Computed values

GGA-PBEsol predicts that hexagonal Cr3GaC2 (P6_3/mmc, no. 194) has a calculated band gap of 0.00 eV.

r²SCAN gives Lu3Au3Sb4 (I-43d) a calculated band gap of 0.79 eV.